{"formula": "Na2AlScTeSe3", "sg": "C2/m", "xc": "r2SCAN meta-GGA", "me* [mₑ]": 0.40}
{"formula": "ordered In0.875Ga0.125Se", "sg": "Cm", "case": "2D sheet, 1-layer", "xc": "HSE06+D3(BJ)", "me* [mₑ]": 0.19}
{"formula": "Hf3TiS8", "sg": "R-3m", "xc": "rVV10", "me* [mₑ]": 0.55}
{"formula": "MgPb6S7", "sg": "C2/m", "xc": "optB86b-vdW", "me* [mₑ]": 0.21}